First-principles data

* Ga3SeS2 [C2/m], -0.8% biaxial strain in the (010) plane: HSE06@PBE calculated direct gap E_g,dir 2.026 eV
* orthorhombic Ti2N2ClBr [Pmm2]: GW (G0W0@PBEsol) calculated direct gap E_g,dir 1.599 eV